Computed values

Q: What does DFT-r2SCAN give for Ag on InAlAs2(110)?
A: The interfacial energy γ is 0.75 J/m².

Q: What does DFT-r2SCAN give for the InP(001)–Cr3Ge interface?
A: The interfacial energy γ is 1.42 J/m².